DFT results

- HfTiZnC [R3m, No. 160]: DFT-r2SCAN carbon 2p occupation number per atom 3.4, occupied C 2p band center relative to the Fermi level -3.50 eV
- La3GeP [Pmmn, No. 59]: r2SCAN+rVV10 germanium 4p occupation number per atom 3.0, occupied Ge 4p band center relative to the Fermi level -1.49 eV, phosphorus 3p occupation number per atom 3.7, occupied P 3p band center relative to the Fermi level -2.92 eV
- Cs3Rb2KH6 [C2/m, No. 12]: r2SCAN+rVV10 hydrogen 1s occupation number per atom 1.6, DOS-weighted average of E − E_VBM over occupied H 1s states -0.63 eV
- SrMgCo(PO4)2 [P-1, No. 2]: r2SCAN+U cobalt 3d occupation number per atom 7.2, DOS-weighted average of E − E_VBM over occupied Co 3d states -2.20 eV, phosphorus 3p occupation number per atom 1.0, DOS-weighted average of E − E_VBM over occupied P 3p states -5.59 eV, oxygen 2p occupation number per atom 5.1, DOS-weighted average of E − E_VBM over occupied O 2p states -3.34 eV
- Ti5NbGa3 [P63/mcm]: DFT-r2SCAN gallium 4p occupation number per atom 2.6, occupied Ga 4p band center relative to the Fermi level -2.43 eV
- Hf10CuSb5 [I422, No. 97]: DFT-r2SCAN hafnium 5d occupation number per atom 3.2, occupied Hf 5d band center relative to the Fermi level -2.05 eV, copper 3d occupation number per atom 9.6, occupied Cu 3d band center relative to the Fermi level -3.36 eV, antimony 5s occupation number per atom 1.4, occupied Sb 5s band center relative to the Fermi level -10.71 eV
- BaAgInGe2 [I-4m2, No. 119]: DFT-r2SCAN barium 5p occupation number per atom 6.0, occupied Ba 5p band center relative to the Fermi level -14.07 eV, silver 4d occupation number per atom 9.8, occupied Ag 4d band center relative to the Fermi level -5.09 eV, indium 5s occupation number per atom 1.2, occupied In 5s band center relative to the Fermi level -6.08 eV
- CaYB12 [Fm-3m, No. 225]: DFT-r2SCAN yttrium 4d occupation number per atom 1.6, occupied Y 4d band center relative to the Fermi level -4.44 eV, boron 2p occupation number per atom 2.5, occupied B 2p band center relative to the Fermi level -5.76 eV
- La5ZnPb3 [P63/mcm]: DFT-r2SCAN lead 6s occupation number per atom 1.5, occupied Pb 6s band center relative to the Fermi level -8.25 eV, lead 6p occupation number per atom 2.9, occupied Pb 6p band center relative to the Fermi level -1.45 eV
- hexagonal Y2Fe17 [P63/mmc, No. 194]: DFT-r2SCAN yttrium 4d occupation number per atom 2.4, occupied Y 4d band center relative to the Fermi level -2.14 eV, iron 3d occupation number per atom 6.8, occupied Fe 3d band center relative to the Fermi level -2.39 eV
- GaAlTeO6 [P42nm]: DFT-r2SCAN tellurium 5s occupation number per atom 0.7, DOS-weighted average of E − E_VBM over occupied Te 5s states -10.24 eV, tellurium 5p occupation number per atom 1.3, DOS-weighted average of E − E_VBM over occupied Te 5p states -6.04 eV, oxygen 2p occupation number per atom 5.0, DOS-weighted average of E − E_VBM over occupied O 2p states -3.12 eV
- La4Ag2InAl [R-3m, No. 166]: DFT-r2SCAN lanthanum 5d occupation number per atom 2.1, occupied La 5d band center relative to the Fermi level -1.71 eV, lanthanum 4f occupation number per atom 0.1, occupied La 4f band center relative to the Fermi level -1.12 eV, silver 4d occupation number per atom 9.8, occupied Ag 4d band center relative to the Fermi level -4.83 eV
- CaNi5 [Imma, No. 74]: DFT-r2SCAN nickel 3d occupation number per atom 8.9, occupied Ni 3d band center relative to the Fermi level -1.90 eV
- Sc6Ge2TeS3 [C2/m]: DFT-r2SCAN tellurium 5s occupation number per atom 1.7, occupied Te 5s band center relative to the Fermi level -12.62 eV, tellurium 5p occupation number per atom 4.6, occupied Te 5p band center relative to the Fermi level -4.17 eV, sulfur 3p occupation number per atom 4.8, occupied S 3p band center relative to the Fermi level -5.11 eV
- Hf3Ir2PdAl3 [P-62m, No. 189]: DFT-r2SCAN aluminum 3p occupation number per atom 2.3, occupied Al 3p band center relative to the Fermi level -3.25 eV
- ZrRhPdAl [F-43m, No. 216]: DFT-r2SCAN zirconium 4d occupation number per atom 2.9, occupied Zr 4d band center relative to the Fermi level -3.23 eV, rhodium 4d occupation number per atom 8.4, occupied Rh 4d band center relative to the Fermi level -2.96 eV, palladium 4d occupation number per atom 9.2, occupied Pd 4d band center relative to the Fermi level -4.06 eV
- ScMg2 [Cmcm]: DFT-r2SCAN scandium 3d occupation number per atom 2.1, occupied Sc 3d band center relative to the Fermi level -0.95 eV
- Ni3Pt3Ga2 [Pmmm, No. 47]: DFT-r2SCAN nickel 3d occupation number per atom 8.8, occupied Ni 3d band center relative to the Fermi level -1.73 eV, platinum 5d occupation number per atom 9.0, occupied Pt 5d band center relative to the Fermi level -3.76 eV, gallium 4s occupation number per atom 1.3, occupied Ga 4s band center relative to the Fermi level -7.26 eV
- Ca12MgCu5 [Immm, No. 71]: DFT-r2SCAN copper 3d occupation number per atom 9.9, occupied Cu 3d band center relative to the Fermi level -2.97 eV
- ZrIr2Zn [Fm-3m]: DFT-r2SCAN zirconium 4d occupation number per atom 3.1, occupied Zr 4d band center relative to the Fermi level -3.70 eV, iridium 5d occupation number per atom 8.1, occupied Ir 5d band center relative to the Fermi level -3.28 eV, zinc 3d occupation number per atom 10, occupied Zn 3d band center relative to the Fermi level -7.45 eV
- Sc5Bi2 [Cmcm, No. 63]: DFT-r2SCAN scandium 3d occupation number per atom 1.9, occupied Sc 3d band center relative to the Fermi level -1.29 eV, bismuth 6s occupation number per atom 1.6, occupied Bi 6s band center relative to the Fermi level -11.63 eV, bismuth 6p occupation number per atom 4.0, occupied Bi 6p band center relative to the Fermi level -3.26 eV
- MgRuO4 [P21/c, No. 14]: DFT-r2SCAN ruthenium 4d occupation number per atom 5.4, occupied Ru 4d band center relative to the Fermi level -4.77 eV, oxygen 2p occupation number per atom 4.9, occupied O 2p band center relative to the Fermi level -3.20 eV
- BaMgPdAu [R3m]: DFT-r2SCAN barium 5p occupation number per atom 6.0, occupied Ba 5p band center relative to the Fermi level -13.85 eV, palladium 4d occupation number per atom 9.7, occupied Pd 4d band center relative to the Fermi level -2.55 eV, gold 5d occupation number per atom 9.8, occupied Au 5d band center relative to the Fermi level -4.78 eV
- Na3Ba3Bi2As [P-62m, No. 189]: r2SCAN+rVV10 barium 5p occupation number per atom 6.0, DOS-weighted average of E − E_VBM over occupied Ba 5p states -13.60 eV, bismuth 6s occupation number per atom 1.8, DOS-weighted average of E − E_VBM over occupied Bi 6s states -9.57 eV, bismuth 6p occupation number per atom 4.9, DOS-weighted average of E − E_VBM over occupied Bi 6p states -1.05 eV
- V3PN [Cmcm]: DFT-r2SCAN vanadium 3d occupation number per atom 3.9, occupied V 3d band center relative to the Fermi level -2.65 eV, phosphorus 3p occupation number per atom 3.7, occupied P 3p band center relative to the Fermi level -5.33 eV, nitrogen 2p occupation number per atom 4.1, occupied N 2p band center relative to the Fermi level -6.27 eV
- Ca2Ni4InGe3 [P-4m2]: DFT-r2SCAN nickel 3d occupation number per atom 8.9, occupied Ni 3d band center relative to the Fermi level -1.90 eV, indium 5s occupation number per atom 1.3, occupied In 5s band center relative to the Fermi level -6.02 eV, indium 5p occupation number per atom 2.4, occupied In 5p band center relative to the Fermi level -3.46 eV
- MgCo6Ge6 [P6/mmm, No. 191]: DFT-r2SCAN cobalt 3d occupation number per atom 8.0, occupied Co 3d band center relative to the Fermi level -1.79 eV, germanium 4s occupation number per atom 1.5, occupied Ge 4s band center relative to the Fermi level -9.29 eV, germanium 4p occupation number per atom 3.0, occupied Ge 4p band center relative to the Fermi level -4.25 eV
- Ba8In2Bi [C2/m, No. 12]: DFT-r2SCAN bismuth 6s occupation number per atom 1.9, occupied Bi 6s band center relative to the Fermi level -10.60 eV, bismuth 6p occupation number per atom 4.8, occupied Bi 6p band center relative to the Fermi level -2.18 eV
- Sr2BiGeSe5 [Cmc21, No. 36]: r2SCAN+rVV10 bismuth 6s occupation number per atom 2.0, occupied Bi 6s band center relative to the Fermi level -11.54 eV, bismuth 6p occupation number per atom 2.3, germanium 4s occupation number per atom 1.5, occupied Ge 4s band center relative to the Fermi level -9.20 eV, germanium 4p occupation number per atom 2.2
- AcAg2Zn3 [P6/mmm, No. 191]: DFT-r2SCAN actinium 6d occupation number per atom 3.0, occupied Ac 6d band center relative to the Fermi level -2.20 eV, actinium 5f occupation number per atom 0.5, occupied Ac 5f band center relative to the Fermi level -3.04 eV, silver 4d occupation number per atom 9.8, occupied Ag 4d band center relative to the Fermi level -5.31 eV
- BaPt5Sn2 [Immm]: DFT-r2SCAN tin 5p occupation number per atom 2.7, occupied Sn 5p band center relative to the Fermi level -4.05 eV
- Er2O2(CN2) [P-3m1, No. 164]: DFT-r2SCAN nitrogen 2p occupation number per atom 3.9, DOS-weighted average of E − E_VBM over occupied N 2p states -2.98 eV